formula	symmetry	case	method	remark	result
amorphous Ga-Zn oxide (Ga:Zn = 2:1)	-	O atom (bonded to 2 Ga and 1 Zn; to 3 Ga without the defect; 2.54 Å from the defect) at interstitial H (charge +1; as a hydroxyl; nearest metals Ga at 2.4 Å, Zn at 2.5 Å, Zn at 2.6 Å, Ga at 2.7 Å and Ga at 3.0 Å)	r²SCAN	not checked against measurements; a learned potential made the glass; includes a lasting rearrangement of the glass; without the cell's charged background, about 0.2 eV higher per unit of positive charge; with the core hole its sign may differ	O 1s BE shift (initial state only) vs. mean O BE of the defect-free film -0.90 eV; O 1s binding energy shift in the initial-state approximation, relative to the same atom without the defect -1.11 eV
alpha-quartz SiO2	P3221	C on O's site next to a vacancy of O, net spin 1 μB at charge +3 and 0 μB at charge +2, in a metastable form at charge +2	HISS	one charge is never the lowest (negative U); a lower electronic state was found; the pair isn't bound at some charges; an unsure charge correction; one vibration describes it poorly; such values missed their lab check	Huang–Rhys S of the final charge state +3 after a vertical transition at the geometry of charge state +2 62; ħω_eff, charge state q = +3, along the +3/+2 configuration coordinate 38 meV; Huang–Rhys S of the final charge state +2 after a vertical transition at the geometry of charge state +3 69; ħω_eff, charge state q = +2, along the +3/+2 configuration coordinate 27 meV; 0 K emission peak width (FWHM) for capture of a CBM electron by the +3 charge state 0.53 eV
monoclinic HfO2	P21/c	Si on Hf's site next to a vacancy of O, on the O site with 3 Hf neighbours at a mean 2.08 Å, net spin 0 μB at charge +2 and 1 μB at charge +1	HSE	one charge is never the lowest (negative U); the host also self-traps holes; such barriers missed their lab check, and real ones can be far lower	classical hole capture barrier at charge +1 from the configuration coordinate diagram 1.98 eV; hole capture barrier from Marcus theory (initial charge state +1) 1.57 eV
gas-phase protolysis MoCp2Cl2 + HI → MoCpCl2I + CpH	-	-	transition-state theory with Eckart tunneling on ωB97M-V//ωB97X-D3(BJ)	this method missed its lab check on rates; needs a change of spin, so may be far slower	log10 of the high-pressure rate constant k∞ (cm³ molecule⁻¹ s⁻¹) on the triplet potential energy surface at T = 100 °C -34.8; log10 of the high-pressure rate constant k∞ (cm³ molecule⁻¹ s⁻¹) on the triplet potential energy surface at T = 200 °C -30.3; log10 of the high-pressure rate constant k∞ (cm³ molecule⁻¹ s⁻¹) on the triplet potential energy surface at T = 300 °C -27.3; log10 of the high-pressure rate constant k∞ (cm³ molecule⁻¹ s⁻¹) on the triplet potential energy surface at T = 400 °C -25.2
reaction Si3H8* → SiH3SiH2SiH2* + H* on Ni/Si-terminated NiSi(111) with 1.9 dmap (1-dimethylamino-2-propoxide) per nm² preadsorbed	-	1.54 nm² cell, dmap: 1-dimethylamino-2-propoxide	harmonic transition-state theory on rev-vdW-DF2	this method missed its lab check on clean surfaces' barriers; an adsorbed state may be short-lived; it may split as it lands; the layer has a lower arrangement that the search missed; getting through the layer probably has a higher barrier; no saddle, as the path falls straight to the products	decadic logarithm of the forward rate coefficient in s⁻¹ at 200 °C 10.8; decadic logarithm of the forward rate coefficient in s⁻¹ at 300 °C 10.9; decadic logarithm of the forward rate coefficient in s⁻¹ at 400 °C 11.0
intragranular diffusion of P in bulk Rh	-	-	GGA-PBEsol	the same calculation in r2SCAN missed its lab check	activation energy for diffusion (including any defect formation energy) 2.52 eV
reaction Ru(EtCp)2* → Ru(EtCp)* + (EtCp)* on Ru(10-15) precovered with 5.9 NH per nm²	-	lateral cell area: 1.69 nm²	harmonic transition-state theory on optB88-vdW//rev-vdW-DF2	the same calculation in rev-vdW-DF2 missed its lab check on clean surfaces' barriers; the layer rearranges into a higher form than its reference, and a lower one may exist; an adsorbate's ring lies on the surface, and has nearly left its metal; an adsorbed state may be short-lived; the barrier may be too high, as the path starts above the reactants' lowest state; the search may have missed a lower arrangement of the layer; may be too fast, as any rise to the separated fragments isn't counted	decadic logarithm of the forward rate coefficient in s⁻¹ at 200 °C 9.0; decadic logarithm of the forward rate coefficient in s⁻¹ at 300 °C 9.6; decadic logarithm of the forward rate coefficient in s⁻¹ at 400 °C 10.0
TS for the gas-phase reaction MoOCl3 + (CH3)2NNH2 → MoO(CH3N(CH3)NH)Cl2 + HCl, a protolysis	-	S = 1/2 pathway	ωB97X-D3(BJ)	-	modulus of the imaginary frequency ω‡ 667 cm^-1; Hirshfeld group charge Q of the atoms originating from the first reactant -0.37 e; fragment spin population of reactant 1 0.97
gaseous P(OH)(OiPr)2	-	name: hydroxydiisopropoxyphosphine	ωB97M-V//ωB97X-D3(BJ)	-	phosphorus 3p content of the orbital containing the added electron in the fragmented negative ion 69 %; oxygen 2p content of the orbital containing the added electron in the fragmented negative ion 24 %; fraction of the fragmented anion's excess-electron orbital lying outside the occupied free-atom shells 5 %; √⟨r²⟩ for the orbital holding the added electron in the fragmented anion 1.8 Å
interstitial H in amorphous In-Sn oxide (In:Sn = 5:1)	-	155-atom sample no. 2	r2SCAN + transition-state theory	a learned potential made the glass; not checked against measurements	H/D diffusivity ratio, DH/DD, at 100 °C 1.8; H/D diffusivity ratio, DH/DD, at 200 °C 1.6; H/D diffusivity ratio, DH/DD, at 300 °C 1.5; H/D diffusivity ratio, DH/DD, at 400 °C 1.5
clean Al(111)	-	gain peak (mostly the C-H stretch of CH3 bonded to N; the higher in wavenumber of 2 such) in the infrared difference spectrum (after less before, reacting groups only, field normal to the surface, 20 cm-1 line width) of the step SiMe3(NMe2) → SiMe3* + NMe2*, A_cell = 1.1 nm²	r2SCAN+rVV10	not checked against measurements; the product may have lower forms	IR intensity gained per cell (single-line equivalent at equal height) 31 km/mol
wurtzite aluminum nitride	-	(Ti_Al + Li_Al) complex, charge +1, spin 1, about C1 symmetry, nucleus: Al with 4 N at 1.86 to 1.89 Å, 1.89 Å from the atom with the most spin	DD-PBE0 on HSE06 geometries	the ground state is unsure; the sign means little, as η is near 1	²⁷Al CQ -3.93 MHz
In_i point defect near the interface of a-HfO2 on a-In3GaZn2O8	-	5.3 Å into the amorphous HfO2 from interface 1, bonded to 6 O at charge +3, bonded to 1 Hf + 4 O at charge +1, Fermi level at the VBM of amorphous In3GaZn2O8, against tetragonal In	HISS	one site in one model; includes a wider rearrangement of the stack; the defect moves or rebonds away from this site; not converged with the cell's size; its depth differs with its charge; a hybrid's energy for a metal is a doubtful reference; not checked against measurements	formation energy of the +3 charge state -5.40 eV
O3≡Si• dangling bond near the SiO2/Si0.75Ge0.25(110) interface, with the Si0.75Ge0.25 pseudomorphically strained to Si	-	4.3 Å into the amorphous SiO2 from interface 2, total charge 0, reaction: Si• + H2S → Si-SH + H	r2SCAN+rVV10	one path at one site in one model; the bonds that change differ from those named; an end point may not be fully relaxed; may include a change elsewhere in the stack; only one step of a longer route, starting from an intermediate; not checked against measurements	energy of the transition state relative to the final state 0.34 eV
c-silicon	-	(Te_Si + Pt_Si) complex, total spin moment of 0 μB in the +2 charge state and 1 μB in the +1 charge state	r2SCAN + one-dimensional multiphonon theory with HSE06 coupling	such values missed their lab check badly, and real capture can be far faster	direct multiphonon hole capture cross-section at 300 K, charge state +1 3.1e-16 cm²
amorphous In-Zn oxide (In:Zn = 1:1)	-	O atom (bonded to 2 In and 1 Zn; 3.20 Å from the defect) at an O vacancy with one H 2.3 Å away (charge -1; as H on metal; the missing O was bonded to 1 In and 3 Zn; the metals nearest to the vacant site are In at 1.5 Å, Zn at 1.7 Å, Zn at 1.9 Å, Zn at 2.4 Å and Zn at 3.4 Å)	LAK on r2SCAN geometries	such values missed their lab check; a learned potential made the glass; it may ionize in a larger cell; metals trap two of the electrons, and in HSE06 such forms are almost never as stable as charge +1	¹⁷O C_Q 3.44 MHz